Computed values

1. InBi, thin film exposing the (100) face, thickness t ≈ 12 Å: PBEsol lattice parameter a 4.863 Å, lattice constant b 4.889 Å, nearest-neighbor distance averaged over all atoms 3.098 Å, separation of the outermost nuclei along the surface normal 9.683 Å
2. ordered Si2.5Ge0.5N4 (R-3m, No. 166): PET-MAD-S 1.6 (machine-learned potential) enthalpy of formation -0.94 eV/atom